DFT results

Within PET-OMat-S (machine-learned potential), AlInSr6 in I4/mmm, No. 139 is found to have a lowest optical phonon at the zone centre (negative if imaginary) of 35.06 cm⁻¹.

TaWMo2 in Imm2 was studied in EAM (force field), where its lowest optical phonon at the zone centre (negative if imaginary) equals 124.9 cm⁻¹.

BiLuO3 in Pnma, No. 62 was studied in PBEsol, where its lowest optical phonon at the zone centre (negative if imaginary) equals 58.76 cm⁻¹.

TaCo6Al5 in Cmmm was studied in PBEsol, where its lowest optical phonon at the zone centre (negative if imaginary) equals 139.7 cm⁻¹.

Within PBEsol, Sn2Zn2SrBa in P-3m1, No. 164 is found to have a lowest optical phonon at the zone centre (negative if imaginary) of 54.09 cm⁻¹.

Sn2Pd3Mg2 in R3m, No. 160 was studied in PET-OMat-S (machine-learned potential), where its lowest optical phonon at the zone centre (negative if imaginary) equals 64.01 cm⁻¹.

Within PBEsol, Mn2TaTi3 in P4/mmm, No. 123 is found to have a lowest optical phonon at the zone centre (negative if imaginary) of 57.88 cm⁻¹.

Al2Ga3NP4 in Cm, No. 8 was studied in SevenNet-0 (machine-learned potential), where its lowest optical phonon at the zone centre (negative if imaginary) equals 78.56 cm⁻¹.

MgGdAg in P-62m was studied in SevenNet-0 (machine-learned potential) (remark: not the ground state), where its lowest optical phonon at the zone centre (negative if imaginary) equals 53.60 cm⁻¹.

Within PET-OMat-S (machine-learned potential), FeRh5Pt4 in P4/mmm (remark: not the ground state) is found to have a lowest optical phonon at the zone centre (negative if imaginary) of 44.93 cm⁻¹.

Within PBEsol, Ba2Cu3O5 in Immm is found to have a lowest optical phonon at the zone centre (negative if imaginary) of 62.47 cm⁻¹.

LaFeSi3 in I4mm was studied in PET-OMat-S (machine-learned potential), where its lowest optical phonon at the zone centre (negative if imaginary) equals 139.5 cm⁻¹.

RhNiCu2 in R-3m was studied in PET-OMat-S (machine-learned potential), where its lowest optical phonon at the zone centre (negative if imaginary) equals 78.34 cm⁻¹.

Pd3Te4 in R-3m, No. 166 was studied in PET-OMAD-S (machine-learned potential), where its lowest optical phonon at the zone centre (negative if imaginary) equals 29.69 cm⁻¹.

Sn2SSe3 in Cm was studied in rVV10, where its lowest optical phonon at the zone centre (negative if imaginary) equals 25.76 cm⁻¹.

Within PET-OMat-S (machine-learned potential), Cu5Rh2 in C2/c, No. 15 is found to have a lowest optical phonon at the zone centre (negative if imaginary) of 91.46 cm⁻¹.